| Compound | Case | Functional | Remark | Result |
|---|---|---|---|---|
| a-SiO2 with 4.1 surface OH sites per nm² | band of the O-H stretch of hydrogen-bonded OH bonded to Si (the lower in wavenumber of 2 such; one mode per cell) at the reacting site after the step O-H* + O-Ru(C5H5)* → (O)2Ru* + CpH (earlier: RuCp2 binds at O-H and loses Cp as CpH), supercell cross-section 1.5 nm² | r2SCAN+rVV10 | not checked against measurements; one small patch, and a learned potential made the glass; the product may have lower forms | IIR per cell (E ⊥ surface) 0.8 km/mol |
| β-Si3N4(0001) with 6.0 NH2 and 6.0 NH per nm² | band of the wag of NH2 bonded to Si (one mode per cell) at the reacting site before the step N-Hf(NH2)(NMe2)2* + NH3 → N-Hf(NH2)2(NMe2)* + HNMe2 (earlier: Hf(NMe2)4 binds at N-H and loses NMe2 as HNMe2, then NH3 replaces the grafted group's NMe2 with NH2, releasing HNMe2), 1.5 nm² cell | r2SCAN+rVV10 | not checked against measurements; less sure, as it couples to atoms that were held | IIR per cell (E ⊥ surface) 19 km/mol |
| OH-covered monoclinic HfO2(-111) (2.3 terminal OH nm⁻², 2.3 bridging OH nm⁻²) | band of the O-H stretch of hydrogen-bonded OH bonded to two Hf (the highest in wavenumber of 3 such; one mode per cell) at the reacting site after the step O-H* + TiCl4 → O-TiCl3* + HCl, supercell cross-section 1.3 nm² | r2SCAN+rVV10 | not checked against measurements; the product may have lower forms | IIR per cell (E ⊥ surface) 37 km/mol |
| a-InGaZnO4 with 6.9 surface OH sites per nm² | band of the bend of OH bonded to two Zn (the lower in wavenumber of 2 such; one mode per cell) at the reacting site before the step O-H* + Si(OEt)4 → O-Si(OEt)3* + EtOH, supercell cross-section 1.2 nm² | r2SCAN+rVV10 | not checked against measurements; one small patch, and a learned potential made the glass; less sure, as it couples to atoms that were held | IIR per cell (E ⊥ surface) 4.0 km/mol |
| clean Si(001)-2×1, with its top two layers of Ge | band of the rock of AsH2 bonded to Ge (one mode per cell) at the reacting site after the step AsH3(g) → AsH2* + H* (at the two atoms of one dimer (bare Ge and bare Ge)), supercell cross-section 2.4 nm² | PBEsol | not checked against measurements; the product may have lower forms; rough, from few k-points | infrared intensity per cell, sum of the two in-plane polarizations 89 km/mol |
| Ir(111), with a quarter layer of O in fcc hollows (2×2) | band of the C-C stretch of CH bonded to two C and Ru (mixed with the bend of CH bonded to two C and Ru; the higher in wavenumber of 2 such; 2 modes per cell) at the reacting site after the step RuCp2 → Ru(C5H5)* + C5H5*, supercell cross-section 1.0 nm² | rev-vdW-DF2 | not checked against measurements; the product may have lower forms | IIR per cell (E ⊥ surface) 0.4 km/mol |
| dimerized Ge(100) slab (2×1 reconstruction, one terminal H per dimer atom) | band of the rock of CH3 bonded to Si (the 3rd highest in wavenumber of 3 such; one mode per cell) at the reacting site after the step Ge-H* + SiMe3(NMe2) → Ge-SiMe3* + HNMe2, supercell cross-section 1.3 nm² | PBEsol | not checked against measurements; the product may have lower forms; rough, from few k-points | infrared intensity per cell, sum of the two in-plane polarizations 0.3 km/mol |
| hydroxylated α-Al2O3(1-102), with 4.1 terminal OH and 4.1 bridging OH per nm² | band of the umbrella of CH3 bonded to Si (3 modes per cell) at the reacting site after the step O-H* + SiMe3(NMe2) → O-SiMe3* + HNMe2, 1.2 nm² cell | PBEsol | not checked against measurements; the product may have lower forms; rough, from few k-points | infrared intensity per cell, sum of the two in-plane polarizations 310 km/mol |
| bare molybdenum (110) substrate | band of the C-H stretch of CH bonded to two C and two Mo (4 modes per cell) at the reacting site after the step RuCp2 → Ru(C5H5)* + C5H5*, supercell cross-section 1.1 nm² | PBEsol | not checked against measurements; the product may have lower forms | IIR per cell (E ⊥ surface) 0.6 km/mol |
| bare ruthenium (0001) substrate | band of the rock of CH3 bonded to C (mixed with the symmetric N-C stretch of CH bonded to two C and N; the 4th highest in wavenumber of 5 such; one mode per cell) at the reacting site after the step SiH3(NiPr2) → SiH3* + NiPr2*, supercell cross-section 1.0 nm² | r2SCAN+rVV10 | not checked against measurements; the product may have lower forms | IIR per cell (E ⊥ surface) 1.1 km/mol |